{"formula": "rutile GeO2 (P42/mnm) with Ti on 6.25% of the Ge sites (2.2×10²¹ cm⁻³)", "case": "periodic array of neutral dopants, at the undoped r2SCAN lattice, no spin-orbit coupling", "xc": "TASK on r²SCAN geometries", "remark": "not checked against measurements", "number of free carriers per dopant atom in the host bands": 0.00}
{"formula": "MoTe2 (2H polytype, P63/mmc) containing 5.4×10²⁰ Ge atoms per cm³ on 2.08% of its Te lattice sites", "case": "bulk layered material, ordered neutral dopants, lattice constants fixed at pristine r2SCAN+rVV10 values, SOC neglected", "xc": "TASK on r²SCAN+rVV10 geometries", "remark": "not checked against measurements; one dopant per cell can't show mixed charge states", "number of free carriers per dopant atom in the host bands": 0.00}
{"formula": "Sn-doped AlSb (F-43m, 2.7×10²⁰ cm⁻³, 1.56% of Al sites substituted)", "case": "non-SOC calculation, ordered array of charge-neutral dopants, undoped r2SCAN+rVV10 cell parameters", "xc": "r²SCAN", "remark": "not checked against measurements; one dopant per cell can't show mixed charge states", "number of free carriers per dopant atom in the host bands": 0.00}
{"formula": "WSe2 (2H polytype, P63/mmc) containing 6.7×10²⁰ C atoms per cm³ on 2.08% of its Se lattice sites", "case": "bulk layered material, ordered neutral dopants, lattice constants fixed at pristine r2SCAN+rVV10 values, SOC neglected", "xc": "r²SCAN on r²SCAN+rVV10 geometries", "remark": "not checked against measurements; one dopant per cell can't show mixed charge states", "number of free carriers per dopant atom in the host bands": 0.00}
{"formula": "rhombohedral InGaZnO4 (R3m) with B substituting for 11.1% of the Ga (1.4×10²¹ dopants per cm³)", "case": "Ga/Zn layer-ordered crystal, periodic neutral dopants on Cs sites, pristine r2SCAN cell, no SOC", "xc": "TASK on r²SCAN geometries", "remark": "not checked against measurements; another form is close in energy, and other methods may prefer it", "number of free carriers per dopant atom in the host bands": 0.00}
{"formula": "Se-doped AlN (P63mc, 2.78% of N sites substituted, 1.3×10²¹ cm⁻³)", "case": "neutral dopants repeated periodically, r2SCAN lattice constants of the undoped host, site symmetry m (Cs), SOC neglected", "xc": "TASK on r²SCAN geometries", "remark": "not checked against measurements; one dopant per cell can't show mixed charge states", "number of free carriers per dopant atom in the host bands": 0.00}
{"formula": "β-Ga2O3:P (C2/m) with [P] = 3.2×10²¹ cm⁻³ (8.33% of the Ga sites)", "case": "ordered array of neutral impurities, 4 nearest-neighbor O, pure host's r2SCAN lattice, local symmetry Cs, spin-orbit coupling neglected", "xc": "HSE06 on r²SCAN geometries", "remark": "not checked against measurements; another form is close in energy, and other methods may prefer it; one dopant per cell can't show mixed charge states", "number of free carriers per dopant atom in the host bands": 0.00}
{"formula": "Sn-doped AlN (P63mc, 2.78% of Al sites substituted, 1.3×10²¹ cm⁻³)", "case": "non-SOC calculation, ordered array of neutral impurities, host at its undoped r2SCAN lattice constants", "xc": "LAK on r²SCAN geometries", "remark": "not checked against measurements; one dopant per cell can't show mixed charge states", "number of free carriers per dopant atom in the host bands": 0.00}